- AlGeO8SiTa in I-4m2, tetragonal, biaxially strained by +1% in the (001) plane, cell otherwise fixed: GLLB-SC hole mass (harmonic mean over directions) 1.760 m_e
- PbSc2Te4 in I-4m2, tetragonal, external pressure of 3 GPa: DFT (PBEsol) calculated band gap 0.2 eV